Simulation summary

- aqueous conversion of [Ce(NO3)(H2O)7]²⁺ (tricapped trigonal prismatic, doublet, ligand bound by 2 O) to [Ce(NO3)(H2O)7]²⁺ (square antiprismatic, doublet, ligand bound by 1 O), ligand, in any protonation state: nitrate: ωB97M-V/SMD//B3LYP-D4 with 12 explicit outer waters and a learned potential's vibrations (remark: not checked against measurements; unsure by about 10 kJ/mol) standard Gibbs energy change at 25 °C 33.0 kJ/mol
- the aqueous conversion of [Co(CH2N5)(CH3N5)(OH)(H2O)3]⁺ (octahedral, singlet, ligand bound by 2 ring N, protonated at ring N) to [Co(CH2N5)2(H2O)4]⁺ (octahedral, singlet, ligand bound by 2 ring N), balanced by liquid water; ligand, in any protonation state: 5-aminotetrazolate: LC-ωPBE-D3(BJ)/SMD//B3LYP-D4 with no outer waters (remark: not checked against measurements) standard Gibbs energy change at 25 °C 24.5 kJ/mol
- the aqueous conversion of [Y(C6H4O2)2(H2O)4]⁻ (square antiprismatic, singlet, ligand bound by 4 phenolic O) to [Y(C6H4O2)2(H2O)5]⁻ (dodecahedral, singlet, ligand bound by 3 phenolic O), balanced by liquid water; ligand, in any protonation state: catecholate: PBE0-D3(BJ)/SMD//B3LYP-D4 with no outer waters (remark: not checked against measurements) standard Gibbs energy change at 25 °C 12.7 kJ/mol
- the aqueous conversion of [ReO3(H2PO4)(H2O)2] (distorted octahedral, singlet, ligand bound by 1 phosphoryl O, protonated at phosphoryl O ×2) to [ReO3(H2PO4)(H2O)] (trigonal bipyramidal, singlet, ligand bound by 1 phosphoryl O, protonated at phosphoryl O ×2), balanced by liquid water; ligand, in any protonation state: phosphate: r2SCAN-D4/SMD//B3LYP-D4 with no outer waters (remark: not checked against measurements) standard Gibbs energy change at 25 °C 15.3 kJ/mol
- the aqueous conversion of [Fe(C5H8NO4)(OH)(H2O)3]⁺ (octahedral, sextet, ligand bound by 1 amine N and 1 carboxyl O, protonated at carboxyl O) to [Fe(C5H8NO4)(OH)(H2O)4]⁺ (octahedral, sextet, ligand bound by 1 carboxyl O, protonated at amine N), balanced by liquid water; ligand, in any protonation state: L-glutamate: r2SCAN-D4/SMD//B3LYP-D4 with no outer waters (remark: not checked against measurements) standard Gibbs energy change at 25 °C 0.2 kJ/mol
- the aqueous conversion of [Ce(H2PO2)(H2O)7]²⁺ (dodecahedral, doublet, ligand bound by 1 O) to [Ce(H2PO2)(H2O)8]²⁺ (capped square antiprismatic, doublet, ligand bound by 1 O), balanced by liquid water; ligand, in any protonation state: hypophosphite: ωB97M-V/SMD//B3LYP-D4 with no outer waters (remark: not checked against measurements) standard Gibbs energy change at 25 °C -0.2 kJ/mol
- the aqueous conversion of [Mn(C2H4NO2)(OH)(H2O)3] (distorted octahedral, sextet, ligand bound by 1 amine N and 1 carboxyl O) to [Mn(C2H4NO2)(OH)(H2O)2] (trigonal bipyramidal, sextet, ligand bound by 1 amine N and 1 carboxyl O), balanced by liquid water; ligand, in any protonation state: glycinate: PBE0-D3(BJ)/SMD//B3LYP-D4 with no outer waters (remark: not checked against measurements) standard Gibbs energy change at 25 °C -7.0 kJ/mol
- aqueous conversion of [Ga(C5H7NO4)(H2O)3]⁺ (octahedral, singlet, ligand bound by 1 amine N and 2 carboxyl O) to [Ga(C5H8NO4)(OH)(H2O)3]⁺ (octahedral, singlet, ligand bound by 1 amine N and 1 carboxyl O, protonated at carboxyl O), balanced by liquid water; ligand, in any protonation state: L-glutamate: r2SCAN-D4/SMD//B3LYP-D4 with no outer waters (remark: not checked against measurements) standard Gibbs energy change at 25 °C 0.0 kJ/mol
- the aqueous conversion of [Co(CH2N5)2(OH)(H2O)]⁻ (tetrahedral, quartet, ligand bound by 2 ring N) to [Co(CH2N5)2(OH)(H2O)3]⁻ (octahedral, quartet, ligand bound by 2 ring N), balanced by liquid water; ligand, in any protonation state: 5-aminotetrazolate: ωB97M-V/SMD//B3LYP-D4 with 12 explicit outer waters and a learned potential's vibrations (remark: not checked against measurements; unsure by about 10 kJ/mol) standard Gibbs energy change at 25 °C 2.0 kJ/mol
- aqueous conversion of [Cd(C2H3O2)2(H2O)3] (distorted octahedral, singlet, ligand bound by 3 carboxyl O) to [Cd(C2H3O2)2(H2O)4] (octahedral, singlet, ligand bound by 2 carboxyl O), balanced by liquid water; ligand, in any protonation state: acetate: PBE0-D3(BJ)/SMD//B3LYP-D4 with no outer waters (remark: not checked against measurements) standard Gibbs energy change at 25 °C 8.4 kJ/mol
- aqueous conversion of [Ru(C3H3O4)(H2O)4]⁺ (octahedral, singlet, ligand bound by 2 carboxyl O, protonated at carboxyl O) to [Ru(C3H3O4)(H2O)5]⁺ (octahedral, singlet, ligand bound by 1 carboxyl O, protonated at carboxyl O), balanced by liquid water; ligand, in any protonation state: malonate: LC-ωPBE-D3(BJ)/SMD//B3LYP-D4 with no outer waters (remark: not checked against measurements) standard Gibbs energy change at 25 °C 9.0 kJ/mol
- the aqueous conversion of [Cu(C2H4NO2)(H2O)] (distorted T-shaped, singlet, ligand bound by 1 O on N and 1 carbonyl O, protonated at amide N) to [Cu(C2H4NO2)(H2O)2] (T-shaped, singlet, ligand bound by 1 amide N, protonated at O on N), balanced by liquid water; ligand, in any protonation state: acetohydroxamate: LC-ωPBE-D3(BJ)/SMD//B3LYP-D4 with no outer waters (remark: not checked against measurements) standard Gibbs energy change at 25 °C 19.2 kJ/mol
- the aqueous conversion of [Ca(HSO4)(H2O)7]⁺ (square antiprismatic, singlet, ligand bound by 1 sulfuryl O, protonated at sulfuryl O) to [Ca(HSO4)(H2O)5]⁺ (pentagonal bipyramidal, singlet, ligand bound by 2 sulfuryl O, protonated at sulfuryl O), balanced by liquid water; ligand, in any protonation state: sulfate: LC-ωPBE-D3(BJ)/SMD//B3LYP-D4 with no outer waters (remark: not checked against measurements) standard Gibbs energy change at 25 °C -3.7 kJ/mol
- aqueous conversion of [VCl2(OH)2(H2O)2]⁻ (octahedral, triplet) to [VCl2(OH)2]⁻ (tetrahedral, triplet), water in the balanced reaction taken as liquid: LC-ωPBE-D3(BJ)/SMD//B3LYP-D4 with no outer waters (remark: not checked against measurements) standard Gibbs energy change at 25 °C 5.9 kJ/mol
- aqueous conversion of [Ru(C4H3O6)(OH)(H2O)2] (octahedral, triplet, ligand bound by 1 alcohol O and 2 carboxyl O, protonated at alcohol O) to [Ru(C4H4O6)(OH)2(H2O)2] (octahedral, singlet, ligand bound by 1 alcohol O and 1 carboxyl O, protonated at alcohol O and carboxyl O), balanced by liquid water; ligand, in any protonation state: L-tartrate: r2SCAN-D4/SMD//B3LYP-D4 with no outer waters (remark: not checked against measurements) standard Gibbs energy change at 25 °C 28.6 kJ/mol
- aqueous conversion of [Fe(C3H3O4)(H2O)5]⁺ (octahedral, quintet, ligand bound by 1 carboxyl O, protonated at carboxyl O) to [Fe(C3H3O4)(H2O)3]⁺ (trigonal bipyramidal, quintet, ligand bound by 2 carboxyl O, protonated at carboxyl O), balanced by liquid water; ligand, in any protonation state: malonate: r2SCAN-D4/SMD//B3LYP-D4 with no outer waters (remark: not checked against measurements) standard Gibbs energy change at 25 °C 10.7 kJ/mol